Calculated properties

Q: What does DFT-r2SCAN give for orthorhombic Au9Ca2SnZn2 (space group C222, #21)?
A: The calculated band gap with spin-orbit coupling is 0.00 eV.

Task: estimate the r2SCAN+rVV10 result for monoclinic InMnSe4Sn2 (space group P2/m, #10).
Answer: calculated band gap with spin-orbit coupling 0.00 eV

Q: What does DFT-HSE06 give for RhPdPtSb (space group P4/nmm)?
A: The calculated band gap with spin-orbit coupling is 0.00 eV.

Task: estimate the DFT-r2SCAN result for tetragonal FeHf4Pd (space group P4/mcc, #124).
Answer: calculated band gap with spin-orbit coupling 0.00 eV

Q: What does DFT-r2SCAN give for orthorhombic CuTeY4 (space group Pnma, #62)?
A: The calculated band gap with spin-orbit coupling is 0.00 eV.

Q: What does DFT-r2SCAN give for monoclinic Ba2PdSn2 (space group C2/m, #12)?
A: The calculated band gap with spin-orbit coupling is 0.00 eV.

Task: estimate the DFT-r2SCAN result for monoclinic Al7Au4Mg3 (space group C2/m, #12).
Answer: calculated band gap with spin-orbit coupling 0.00 eV

Q: What does DFT-r2SCAN give for La2Pt4Al3Sn (space group P-4m2)?
A: The calculated band gap with spin-orbit coupling is 0.00 eV.

Task: estimate the DFT-HSE06 result for rhombohedral La5Sb8Y3 (space group R-3m, #166).
Answer: calculated band gap with spin-orbit coupling 0.00 eV

Task: estimate the DFT-r2SCAN result for cubic La3Pt6Zn2 (space group Im-3m, #229).
Answer: calculated band gap with spin-orbit coupling 0.00 eV

Task: estimate the DFT-r2SCAN result for tetragonal AuBa2Pt3Sn4 (space group P-4m2, #115).
Answer: calculated band gap with spin-orbit coupling 0.00 eV

Q: What does DFT-HSE06 give for monoclinic Cu2S3SeTl2 (space group C2, #5)?
A: The calculated band gap with spin-orbit coupling is 0.00 eV.

Q: What does DFT-HSE06 give for tetragonal CMg2SbSc (space group P4/mmm, #123)?
A: The calculated band gap with spin-orbit coupling is 0.00 eV.

Q: What does DFT-r2SCAN give for tetragonal AuScZr2 (space group P4mm, #99)?
A: The calculated band gap with spin-orbit coupling is 0.00 eV.

Q: What does DFT-r2SCAN give for monoclinic BNiPt3 (space group C2/m, #12)?
A: The calculated band gap with spin-orbit coupling is 0.00 eV.

Task: estimate the DFT-HSE06 result for tetragonal Ni7P2SiSn2 (space group I4/mmm, #139).
Answer: calculated band gap with spin-orbit coupling 0.00 eV

Task: estimate the DFT-r2SCAN result for La2RhIr3Sb4 (space group P-4m2).
Answer: calculated band gap with spin-orbit coupling 0.00 eV

Task: estimate the DFT-r2SCAN result for monoclinic Au6Hf2Ru (space group C2/m, #12).
Answer: calculated band gap with spin-orbit coupling 0.00 eV

Task: estimate the DFT-HSE06 result for HfGeTe (space group P4/nmm).
Answer: calculated band gap with spin-orbit coupling 0.00 eV

Q: What does DFT-r2SCAN give for monoclinic CrNi6Pt2 (space group C2/m, #12)?
A: The calculated band gap with spin-orbit coupling is 0.00 eV.

Task: estimate the r2SCAN+rVV10 result for CmPoCl (space group Pnma).
Answer: calculated band gap with spin-orbit coupling 0.56 eV

Task: estimate the DFT-r2SCAN result for orthorhombic Sn3Zr (space group Cmcm, #63).
Answer: calculated band gap with spin-orbit coupling 0.00 eV

Q: What does DFT-r2SCAN give for Zr6IrPt (space group I4/mmm)?
A: The calculated band gap with spin-orbit coupling is 0.00 eV.

Task: estimate the DFT-r2SCAN result for monoclinic Ba2Sn2Zn (space group C2/m, #12).
Answer: calculated band gap with spin-orbit coupling 0.00 eV

Q: What does DFT-r2SCAN give for monoclinic Cu4Ga2Hf3 (space group C2/m, #12)?
A: The calculated band gap with spin-orbit coupling is 0.00 eV.

Q: What does DFT-r2SCAN give for tetragonal Au5Ca2InPd2 (space group P4/mbm, #127)?
A: The calculated band gap with spin-orbit coupling is 0.00 eV.

Task: estimate the DFT-HSE06 result for orthorhombic AuTe2Y (space group Imm2, #44).
Answer: calculated band gap with spin-orbit coupling 0.00 eV

Q: What does DFT-HSE06 give for AuRhTe2 (space group R-3m)?
A: The calculated band gap with spin-orbit coupling is 0.00 eV.

Task: estimate the DFT-r2SCAN result for cubic AlIrRuV (space group F-43m, #216).
Answer: calculated band gap with spin-orbit coupling 0.00 eV

Q: What does DFT-r2SCAN give for tetragonal CrIr3Ti4 (space group P4/mmm, #123)?
A: The calculated band gap with spin-orbit coupling is 0.00 eV.

Q: What does DFT-r2SCAN give for rhombohedral Li2O6OsRh (space group R3, #146)?
A: The calculated band gap with spin-orbit coupling is 0.00 eV.

Q: What does DFT-r2SCAN give for monoclinic O4Se3Yb4 (space group C2/m, #12)?
A: The calculated band gap with spin-orbit coupling is 0.00 eV.